Calculations on a regular Al-O bond near the interface of Al2O3 on As-terminated GaAs(001) (2.7 Å into the amorphous Al2O3 from interface 1, the upper As-terminated (001) face of GaAs against Al2O3, total charge 0, reaction: Al-O + H2 → Al-H + H-O) with DFT-r2SCAN (remark: one path at one site in one model; the bonds that change differ from those named; not checked against measurements) yield an energy of the initial state with respect to the neutral site plus free H<sub>2</sub> of 0.31 eV, a TS energy referenced to the separated reactants, neutral site and gas-phase H<sub>2</sub> of 1.38 eV and a formation energy of the final state from the neutral site and gas-phase H<sub>2</sub> of 0.58 eV.
Calculations on near-interfacial oxygen vacancy in the SiO<sub>2</sub>/Si(110) system (2.6 Å into the amorphous SiO2 from interface 1, total charge 0, reaction: Si-Si + H2 → Si-H + H-Si) with r²SCAN+rVV10 (remark: one path at one site in one model; may include a change elsewhere in the stack; not checked against measurements) yield an energy of the initial state with respect to the neutral site plus free H<sub>2</sub> of -0.07 eV, a TS energy referenced to the separated reactants, neutral site and gas-phase H<sub>2</sub> of 2.10 eV and a formation energy of the final state from the neutral site and gas-phase H<sub>2</sub> of -0.82 eV.